Simulation summary

We ran r²SCAN + a Boltzmann size-effect model on Cu2Lu in Imma, no. 74 ((100) surface orientation, in-plane transport direction orthogonal to [010], no grain boundaries, purely diffuse surface scattering) (remark: not checked against measurements; its bulk resistivity comes from a calculation that missed its lab check) and found that its thin-film resistivity at 295 K and 5 nm thickness is 44.6 micro-ohm cm, its thin-film resistivity at 295 K and 10 nm thickness is 35.6 micro-ohm cm and its thin-film resistivity at 295 K and 20 nm thickness is 30.8 micro-ohm cm.